DFT results

According to DFT-r2SCAN, AcCu2Sb2Sr (P-3m1, #164) has a volume of 27 Å3/atom.
At the DFT-r2SCAN level, ISW (F-43m, #216) shows a volume of 24 Å3/atom.
At the r²SCAN, averaged at 300 K level, Al2Ga4O9 (C2/m, #12) shows an average hole effective mass of 3.80 m₀.
According to r²SCAN+D4, O5STi (Cc, #9) (remark: without LO-TO splitting) has an ω_max(Γ) of 1206 cm^-1.
At the DFT-r2SCAN level, IrRh4Sc (Cmmm, #65) shows a magnetic moment per atom of 0.0 μB per atom.
At the DFT-r2SCAN level, S3SbTl3 (R3m, #160) shows a crystal density of 6.79 g/cm³, a formation energy ΔE_cp relative to the most competing phases of -8 meV/atom and an E_coh per atom of 2.96 eV atom⁻¹.
According to r²SCAN, of the electrons alone, at long wavelengths, InI (Cmcm) has a birefringence of 0.272 and an optical refractive index of 3.020.
According to DFT-HSE06, F4GaHg (P-1, #2) has a calculated bandgap energy of 3.4 eV.
According to DFT-r2SCAN, ClGaO3Sr2 (P4/nmm, #129) has a volume of 16 Å3/atom.
According to DFT-r2SCAN, Au4Sc (P21/m, #11) has a volume of 18 Å3/atom.
According to the Wannier-Mott model (on r²SCAN's masses and permittivity), CuIMo3Te3 (P-1, #2) has an effective Bohr radius of the Mott-Wannier exciton of 15.8 Å and a Wannier-Mott exciton binding energy of 0.032 eV.
According to r²SCANh, AlLiS4Si (I-4, #82) has an E_form of -1.2 eV atom⁻¹.
At the DFT-PBEsol level, MgZrS2 (P4/mmm) (wavelength: 633, thickness: 10) shows a minimum plasma frequency over polarization directions of 5.46 eV, a principal plasma energy ratio ħω_p,mid/ħω_p,max of 1, a photon-energy span of the optically clear window above the lowest-lying plasmon mode of 0.00 eV, an optical reflectivity at a wavelength of 633 nm of 59 %, a LSPR quality factor −ε′/ε″ (λ = 633 nm) of 0.92 and a CIE 1976 lightness (L*) of 74.
At the PBEsol against the same structure level, NaPZn (P4/nmm, #129) (compare: structure) shows a PBEsol energy above the lower-energy polymorph reported for this attempt of 2 meV/atom.
According to isotropic Eliashberg theory in PBEsol, CMo2 (P-31m, #162) has a superconducting transition temperature from isotropic Eliashberg theory of 10.5 K. Experiment gives CMo2 (phase not stated) a superconducting temperature of 2.78 K (possibly carbon-deficient).
According to DFT-r2SCAN, LiCeRh2P2 (P-3m1) has a crystal density of 7.32 g/cm³, a formation energy ΔE_cp relative to the most competing phases of 22 meV/atom, an E_coh per atom of 5.01 eV atom⁻¹ and a total DOS at the Fermi energy of 0.52 per eV per atom.
At the r²SCAN+rVV10 level, Ba2Hg2Sr (I4/mmm, #139) shows a hyperbolic window width ΔE of 0.00 eV, a chroma C* of 2, a CIE 1976 lightness (L*) of 81, an a* of -2, a CIELAB b* of 0.00 and a minimum plasma frequency over polarization directions of 1.94 eV.
According to r²SCAN+rVV10, LiLaTe2 (R-3m) has an E_form of -1.6 eV atom⁻¹.
According to r²SCAN+rVV10, Br4OV2 (C2/m, #12) has a m_h* along the heaviest direction of 12.39 m₀, a separation ΔE between the top valence band and the next lower band at the hole band edge of 0.19 eV, a minimum energy separation to the next conduction band for states near the CBM of 0.01 eV and a minimum energy spacing between the highest and second-highest valence bands near the band edge of 0.01 eV.
According to DFT-r2SCAN, O7Pr6Se2 (P31m, #157) has a hydrostatic piezoelectric coefficient d_h of 7.1 pC/N, a lowest principal piezoelectric d coefficient (E ∥ polar axis) of 0.2 pC/N, a maximum shear-mode piezoelectric charge coefficient of 5.0 pC/N and a largest squared coupling factor of the thickness-shear mode of 1.1 %.
At the DFT-HSE06 level, Br4MgSc2Te2 (C2/m, #12) shows a calculated bandgap energy of 1.8 eV.
According to PBEsol, from the optical spectrum, Hg2SrTl (Fm-3m, #225) (wavelength: 532, thickness: 10) has a free-carrier plasma energy of 6.43 eV.
According to r²SCAN+rVV10, CrTeCl (I41md) (remark: the magnetic order is undecided) has a maximum magnetic moment on an individual atom of 3.09 Bohr magnetons, a saturation magnetic polarisation J_s of 0.47 T and an energy change from FM to the most stable non-FM ordering of 0.0 meV per magnetic atom.
At the DFT-r2SCAN level, NaSbSe2 (R-3m, #166) shows a crystal density of 4.86 g/cm³, a formation energy ΔE_cp relative to the most competing phases of 33 meV/atom and an E_coh per atom of 2.89 eV atom⁻¹. When NaSbSe2 (β, NaCl type, high-temperature modification, Fm-3m) is measured, the density is 4.68 g/cm³ (directly measured, not X-ray density).
At the DFT-r2SCAN level, vacancy-ordered double perovskite Br6Cs2Ti shows a volume of 35 Å3/atom.
According to r²SCAN+rVV10, In2ICl (R-3m) has a crystal density of 4.86 g/cm³, a formation energy ΔE_cp relative to the most competing phases of 71 meV/atom and an E_coh per atom of 2.71 eV atom⁻¹.
According to r²SCAN+rVV10, ordered Cs0.4K1.6UO4 (Pmmn, #59) has a volume of 18 Å3/atom.
At the r²SCAN+rVV10 level, vacancy-ordered double perovskite Cl6K2Ti shows a calculated E_g^dir of 2.36 eV.
At the DFT-r2SCAN level, cristobalite-type AsBO4 shows an inverse absorption coefficient α⁻¹ at 30.4 nm from time-dependent density functional theory of 22.0 nm, an inverse absorption coefficient α⁻¹ at 58.4 nm from time-dependent density functional theory of 7.6 nm, a reflectivity at 30.4 nm (TDDFT) of 0.87 % and a reflectivity at 58.4 nm (TDDFT) of 10.3 %.
At the DFT-HSE06 level, ordered ZnSiAs1.5P0.5 (Fmm2, #42) shows a calculated E_g^dir of 1.08 eV.
According to DFT-r2SCAN, Co2GeLi (Fm-3m, #225) has a crystal density of 7.71 g/cm³, a formation energy ΔE_cp relative to the most competing phases of 98 meV/atom, an E_coh per atom of 3.80 eV atom⁻¹ and a total DOS at the Fermi energy of 0.37 per eV per atom.
According to an optimally tuned hybrid (PBE-based), O2S (Aea2, #41) has a calculated E_g,dir − E_g,fund (OT hybrid functional) of 0.82 eV, a tuned short-range exact-exchange mixing parameter of 40.7 % and a spread of the Wannier function used for tuning of 2.34 Å².